DD-PBE0 on HSE06 geometries run on monoclinic hafnia, pair made of a Lu-on-Hf substitution and a W-on-Hf substitution, charge 0, spin 1/2, about C1 symmetry, nucleus: O with 1 W at 1.93 Å and 2 Hf at 2.15 to 2.17 Å, 1.93 Å from the atom with the most spin (remark: the sign means little, as η is near 1) finished: quadrupole coupling eQVzz/h of ¹⁷O = -2.54 MHz